Simulation summary

monoclinic C6H10N4O6 in C2/c
functional: r2SCAN+rVV10
conduction-band effective mass at 2° from the c axis: 11 mₑ
electron effective mass along the b axis: 26 mₑ
electron effective mass m* along a direction tilted 2° from the reciprocal axis a*: 44 mₑ

C8H7CuF3N4O4S in Cc
functional: r2SCAN+rVV10
electron effective mass along [001]: 2.3 mₑ
electron effective mass along the b axis: 46 mₑ